Computed values

| compound | space group | system | theory | work function [eV] | measured |
|---|---|---|---|---|---|
| calcium monosilicide | - | (001)-oriented film, about 10 Å thick | DFT-PBEsol | 3.4 | - |
| NiZnSn2 | - | (10-10)-oriented film, about 7 Å thick | DFT-PBE | 4.2 | - |
| thallium metal (1 1 1) surface | Im-3m | 5.7 Å film | RPBE | 3.5 | Tl (β, Im-3m): work function = 3.78 eV (polycrystal, 533 K, photoemission) |
| Li2AgIn (1 1 0) surface | F-43m | 11.5 Å film | DFT-PBEsol | 3.9 | - |